First-principles data

## PF* dissociation into F* and P* on the Si-terminated (10-11) surface of hexagonal MoSi2
rev-vdW-DF2 results
breaking F-P bond distance at the TS: 1.83 angstrom
ν_imag of the transition state (magnitude, slab frozen): 148 1/cm
net adsorbate charge at the transition state from Bader analysis: -0.85 e
ZPE correction to the forward barrier: -0.03 eV